{"compound": "TaWIr6", "space_group": "P-6m2", "method": "r2SCAN+D3(BJ)", "volume per atom [Å^3/atom]": 14.5}
{"compound": "HgZn3Se2Te2", "space_group": "R3m", "system": "-1% strain applied along the [1-100] axis", "method": "hybrid DFT (HSE06)", "volume per atom [Å^3/atom]": 27.4}
{"compound": "Ca3Mg", "space_group": "Pm-3m", "method": "DFT (PBEsol)", "volume per atom [Å^3/atom]": 35.3}
{"compound": "Sn5C2Si3", "space_group": "R3m", "method": "DFT (PBEsol)", "volume per atom [Å^3/atom]": 22.2}